DFT results

Compound, Symmetry, Case, Method, Lowest optical phonon at the zone centre (negative if imaginary) [cm⁻¹]
rhombohedral PdAu₂Zn₂, R-3m, -1.5% (0001) biaxial strain, HSE, 100.2